Simulation summary

compound & space group & theory & E$_{form}$ [eV/atom] \\
\hline
6H-Ba$_4$Ta$_2$O$_9$ & P6$_3$/m, no. 176 & r2SCAN & -3.2 \\
LiMg5Ti12O30 & Amm2 & r2SCAN & -3.2 \\